Simulation summary

crystal  symmetry  theory  result
Hf<sub>2</sub>CuBi  P2<sub>1</sub>/m  r2SCAN  L* (CIELAB colour) 72; CIELAB red-green coordinate a* 1; CIE 1976 b* coordinate 0.00; chroma C* 1
Y<sub>6</sub>Rh<sub>2</sub>S  P2<sub>1</sub>/c  r2SCAN  average Bader volume of Y 21.5 Å^3; average Bader volume of Rh 39.6 Å^3; average Bader volume of S 25.8 Å^3
Y<sub>3</sub>Ir<sub>2</sub>Cu<sub>2</sub>Si<sub>4</sub>  Immm  r2SCAN  unscreened free-electron (Drude) plasma energy 3.92 eV; lowest bare plasma energy over all polarisations 3.79 eV; position of the lowest plasmon resonance 17.34 eV; absorptance averaged over the solar spectrum in the opaque limit 50 %; visible light transmittance of a 10 nm film 35 %; width of the hyperbolic region 0.00 eV
CeV2O5  Cmcm  r²SCAN+U  occupation n_5d per Ce atom 1.1; barycentre of the filled part of the Ce 5d band referenced to the valence band edge E<sub>v</sub> -5.27 eV; occupation n_4f per Ce atom 1.2; barycentre of the filled part of the Ce 4f band referenced to the valence band edge E<sub>v</sub> -0.46 eV; occupation n_3d per V atom 3.0; barycentre of the filled part of the V 3d band referenced to the valence band edge E<sub>v</sub> -3.64 eV